First-principles data

With DFT-r2SCAN, we obtain for the neutral point defect V_Co in Heusler Co2ZrSn (Co-rich chemical potentials) a formation energy before relaxation of 0.80 eV and a change in total magnetic moment of -2.2 μ_B.
Calculations on the point defect F_O in P2Te2O9 (space group #9) (position 4a, x/a = 0.07, y/b = 0.09, z/c = 0.17) with DFT-HSE06 (remark: further charges may be stable) yield a transition level ε(+/0) measured from the VBM of 3.87 eV, a transition level ε(+/0) measured down from the CBM of 1.20 eV, a transition level ε(0/-) measured from the VBM of 4.00 eV and a transition level ε(0/-) measured down from the CBM of 1.07 eV.
Calculations on a disordered solid solution of InxGa1−xN (x = 0.117) (space group #186) with DFT-r2SCAN yield a mixing enthalpy of 19.8 meV/atom, a regular solution parameter Ω of 0.383 eV per shared site, a crystal density of 6.26 g/cm³ and a unit-cell volume increase over the Vegard value of -0.1 %.
Calculations on the point defect V_Zr in zirconium rhodium antimonide ZrRhSb (space group #216) with DFT-HSE06 yield a transition level ε(-/2-) measured from the VBM of 0.62 eV, a transition level ε(-/2-) measured down from the CBM of 0.92 eV, a transition level ε(2-/3-) measured from the VBM of 0.63 eV, a transition level ε(2-/3-) measured down from the CBM of 0.91 eV, a transition level ε(3-/4-) measured from the VBM of 0.73 eV and a transition level ε(3-/4-) measured down from the CBM of 0.81 eV.